Calculated properties

We ran rev-vdW-DF2//r²SCAN+rVV10 on the reaction Ru(tmm)(CO)3 → Ru(tmm)(CO)2* + CO (Ru(tmm)(CO)3 = tricarbonyl(trimethylenemethane)ruthenium) at a full inhibitor layer of butyltrihydroxysilane (bound by Si(nBu)(OH)3 → SiC4H11O3* + H*; 2.8 per nm²), less one molecule per cell, on methylated amorphous SiO2 with 2.8 × 10¹⁴ Si-CH3/cm² and 1.4 × 10¹⁴ OH/cm² (SiOCH model) (supercell area of 1.45 nm²) (remark: not checked against measurements; from a constrained structure, not a true saddle; one patch of a glass that a learned potential made; the slab may have a lower form) and found that its ETS − E(separated reactants) is 1.44 eV, its activation barrier from the adsorbed state is 2.11 eV and its ETS(inhibited) − ETS(uninhibited), each at its best site is 0.23 eV.
We ran rev-vdW-DF2//r²SCAN+rVV10 on the reaction AlMe3 → C3H8Al* + H* (by C-H scission; AlMe3 = trimethylaluminium) at a full inhibitor layer of (dimethylamino)trimethylsilane (bound by SiMe3(NMe2) → SiC5H14N* + ½ H2; 1.9 per nm²) on bare Ru(0001) (1.57 nm² cell) (remark: not checked against measurements; from a constrained structure, not a true saddle; the inhibitors move aside, over an unknown barrier; the top may be a constrained point on the way into the layer) and found that its ETS − E(separated reactants) is 0.03 eV and its ETS(inhibited) − ETS(uninhibited), each at its best site is 1.32 eV.
When the reaction [C2H6N]* + Ru(EtCp)(dmpd) → dmpd* + [C2H6N]Ru(EtCp) (Ru(EtCp)(dmpd) = (2,4-dimethylpentadienyl)(ethylcyclopentadienyl)ruthenium) at a full inhibitor layer of bis(dimethylamino)dimethylsilane (bound by SiMe2(NMe2)2 → SiC4H12N* + C2H6N*; 1.1 per nm²) on bare TiN(100) surface (supercell area of 1.78 nm²) is calculated with r²SCAN+rVV10 (remark: not checked against measurements; a higher saddle may lie on the way; a structure isn't fully relaxed; from a constrained structure, not a true saddle; the true top may be higher), the ETS − E(separated reactants) is 2.99 eV.
We ran rev-vdW-DF2//r²SCAN+rVV10 on the reaction O-H* + Hf(NMe2)4 → O-Hf(NMe2)3* + HNMe2 (Hf(NMe2)4 = tetrakis(dimethylamido)hafnium) at a full inhibitor layer of acetylacetone (enol) (bound by Hacac + OH* → C5H7O2* + H2O; 3.3 per nm²) on amorphous HfO2 with 6.7×10¹⁴ OH/cm² (supercell area of 1.19 nm²) (remark: not checked against measurements; a surface atom is drawn up, over an unknown barrier; from a constrained structure, not a true saddle; one patch of a glass that a learned potential made; the top may be a constrained point on the way into the layer; the true top may be higher) and found that its ETS − E(separated reactants) is 1.48 eV, its activation barrier from the adsorbed state is 2.12 eV and its ETS(inhibited) − ETS(uninhibited), each at its best site is 3.15 eV.
When the reaction N-H* + Hf(OtBu)4 → N-Hf(OtBu)3* + tBuOH (Hf(OtBu)4 = tetrakis(tert-butoxo)hafnium) at a full inhibitor layer of acetic acid (bound by AcOH + NH2* → C2H3O2* + NH3; 4.3 per nm²) on amorphous Si3N4 film surface with NH2 and NH site densities of 4.3 and 4.3 nm⁻², respectively (supercell area of 1.16 nm²) is calculated with r²SCAN+rVV10 (remark: not checked against measurements; from a constrained structure, not a true saddle; its edge-sharing tetrahedra may be unusually reactive; one patch of a glass that a learned potential made; the slab has a lower form), the ETS − E(separated reactants) is 1.56 eV and the ETS(inhibited) − ETS(uninhibited), each at its best site is 2.54 eV.
We ran r²SCAN+rVV10 on the reaction O-H* + Ru(tmm)(CO)3 → O-Ru(CO)3(tmm·H)* (Ru(tmm)(CO)3 = tricarbonyl(trimethylenemethane)ruthenium) at a full inhibitor layer of acetylacetone (enol) (bound by Hacac + OH* → C5H7O2* + H2O; 3.0 per nm²) on hydroxylated ZrO2(-111) in the monoclinic phase, with 4.5 bridging OH/nm² (supercell area of 1.33 nm²) (remark: not checked against measurements; from a constrained structure, not a true saddle) and found that its ETS − E(separated reactants) is 2.95 eV, its activation barrier from the adsorbed state is 3.42 eV and its ETS(inhibited) − ETS(uninhibited), each at its best site is 2.72 eV.
We ran r²SCAN+rVV10 on the reaction Hf(NMe2)4 → Hf(NMe2)3* + NMe2* (Hf(NMe2)4 = tetrakis(dimethylamido)hafnium) at a full inhibitor layer of pyridine (bound by pyridine → C5H4N* + ½ H2; 4.7 per nm²), less one molecule per cell, on bare (111) face of copper (supercell area of 1.48 nm²) (remark: not checked against measurements; from a constrained structure, not a true saddle; the inhibitors move aside, over an unknown barrier) and found that its ETS − E(separated reactants) is 1.87 eV and its activation barrier from the adsorbed state is 2.85 eV.
When the reaction O-H* + MoO2Cl2 → O-MoO2Cl* + HCl at a full inhibitor layer of butyl(dimethylamino)dimethylsilane (bound by SiMe2(nBu)(NMe2) + H* → SiC6H15* + C2H7N; 2.7 per nm²) on amorphous Al2O3 with 7.2×10¹⁴ OH/cm² (supercell area of 1.11 nm²) is calculated with ωB97M-V//r²SCAN+rVV10 (remark: not checked against measurements; one patch of a glass that a learned potential made; the slab has a lower form), the ETS − E(separated reactants) is 1.04 eV, the activation barrier from the adsorbed state is 1.53 eV, the reaction energy with the products still adsorbed, referenced to the separated reactants is 0.76 eV and the reaction energy to the fully separated products, referenced to the separated reactants is 0.57 eV.
We ran r²SCAN+rVV10 on the reaction HfCl4 → HfCl3* + Cl* at a full inhibitor layer of butanethiol (bound by BuSH → C4H9* + S* + ½ H2; 2.7 per nm²) on bare W(110) (1.48 nm² cell) (remark: not checked against measurements; the inhibitors move aside, over an unknown barrier; the top may be a constrained point on the way into the layer) and found that its ETS − E(separated reactants) is -0.37 eV and its ETS(inhibited) − ETS(uninhibited), each at its best site is 2.65 eV.